First-principles data

r²SCAN gives tetragonal AlN (aluminum nitride) (P42/mnm) (uniaxial [110] strain of +3%) a lattice constant a of 5.352 Å, a lattice constant c of 3.076 Å, a density of 3.092 g/cm³, a mean distance to the nearest neighbour of 1.870 Å, a shortest distance from N to its first shell of neighbours of 1.860 Å and a longest distance from N to its first shell of neighbours of 1.926 Å. Measurements on unstrained AlN (point group 6mm, P63mc) find a density of 3.26 g/cm³.